First-principles data

Formula  Space group  Case  Functional  Remark  Result
NiAuCd2  #160  -  PET-OMat-S (machine-learned potential)  without LO-TO splitting  maximum zone-center phonon frequency (no LO-TO splitting) 221 cm^-1
Ga2AlP2As  P3m1  +3.6% biaxial strain in the (0001) plane  GFN1-xTB (tight binding)  -  atomic volume 23.5 A^3/atom